Si(100)-(2×1) with one Si–NH₂ and one Si–H on every dimer (same-side NH₂ ordering along the row), reaction N-H* + Si2Cl6 → N-Si(SiCl3)Cl2* + HCl (first ligand exchange; SiCl3 = trichlorosilyl), simulation box cross-sectional area: 1.18 nm2 by transition-state theory on r²SCAN+rVV10 (remark: this method missed its lab check on barriers; the products lie above the transition state) → log10 k for the surface reaction of the adsorbed reactant (k in s⁻¹, 300 °C) 11.3, log10 k for the surface reaction of the adsorbed reactant (k in s⁻¹, 400 °C) 11.5
clean silicon (001) 2×1 surface with one germanium atom just beneath the site, reaction GeH4(g) → GeH3* + H* (dissociative adsorption) at the two atoms of one dimer (bare Si and bare Si), slab model with a 2.36 nm² lateral cell by transition-state theory on r²SCAN+rVV10 (remark: this method missed its lab check on barriers) → log10 k (s⁻¹) for barrier crossing from the adsorbed state, 800 °C 10.7, log10 k (s⁻¹) for barrier crossing from the adsorbed state, 1000 °C 10.9
OH-terminated amorphous SiO₂ (4.1 OH/nm²), reaction O-H* + O-Si(nPr)Cl2* → (O)2Si(nPr)Cl* + HCl (later ligand exchange; following O-H* + Si(nPr)Cl3 → O-Si(nPr)Cl2* + HCl; the grafted Si is bonded to one O of the surface), slab model with a 1.45 nm² lateral cell by transition-state theory on ωB97M-V//r²SCAN+rVV10 (remark: r2SCAN+rVV10 missed its lab check on barriers; a higher saddle may lie on the way; one patch of a glass that a learned potential made) → common logarithm of the reaction rate constant over the barrier (s⁻¹) at T = 100 °C -6.5, common logarithm of the reaction rate constant over the barrier (s⁻¹) at T = 200 °C -2.7, common logarithm of the reaction rate constant over the barrier (s⁻¹) at T = 300 °C -0.2, common logarithm of the reaction rate constant over the barrier (s⁻¹) at T = 400 °C 1.5